In2ScAlN4 in Cm by r2SCAN → shortest Sc nearest-neighbour distance 2.051 angstrom, longest center-to-vertex distance in the Sc coordination polyhedron 2.161 angstrom
YScSi2O7 in C2 by r2SCAN → shortest Sc nearest-neighbour distance 2.106 angstrom, longest center-to-vertex distance in the Sc coordination polyhedron 2.145 angstrom
YSc2AlN4 in C2 by PBEsol → shortest Sc nearest-neighbour distance 2.132 angstrom, longest center-to-vertex distance in the Sc coordination polyhedron 2.325 angstrom
InSc2BN4 in Cm by PBEsol → shortest Sc nearest-neighbour distance 2.015 angstrom, longest center-to-vertex distance in the Sc coordination polyhedron 2.311 angstrom
Sc2Ti2O7 in C2/m by PBEsol → shortest Sc nearest-neighbour distance 2.043 angstrom, longest center-to-vertex distance in the Sc coordination polyhedron 2.161 angstrom
Sc2AlIn3N6 in C2/m by r2SCAN → shortest Sc nearest-neighbour distance 2.231 angstrom, longest center-to-vertex distance in the Sc coordination polyhedron 2.259 angstrom
Sc2O3 (scandium oxide) in C2/m by r2SCAN → shortest Sc nearest-neighbour distance 2.005 angstrom, longest center-to-vertex distance in the Sc coordination polyhedron 2.353 angstrom
Y2ScAlN4 in P2/m by r2SCAN → shortest Sc nearest-neighbour distance 2.253 angstrom, longest center-to-vertex distance in the Sc coordination polyhedron 2.288 angstrom
Sc2GaAlO6 in Cm by PBE → shortest Sc nearest-neighbour distance 1.992 angstrom, longest center-to-vertex distance in the Sc coordination polyhedron 2.402 angstrom
ScGaAl2N4 in Pm by PBEsol → shortest Sc nearest-neighbour distance 2.022 angstrom, longest center-to-vertex distance in the Sc coordination polyhedron 2.125 angstrom
NaLaScNbO6 in C2/m by r2SCAN → shortest Sc nearest-neighbour distance 2.079 angstrom, longest center-to-vertex distance in the Sc coordination polyhedron 2.127 angstrom
LaYSc2O6 in Pm by PBE → shortest Sc nearest-neighbour distance 1.949 angstrom, longest center-to-vertex distance in the Sc coordination polyhedron 2.409 angstrom
Y3Sc2InN6 in Pm by PBEsol → shortest Sc nearest-neighbour distance 2.235 angstrom, longest center-to-vertex distance in the Sc coordination polyhedron 2.373 angstrom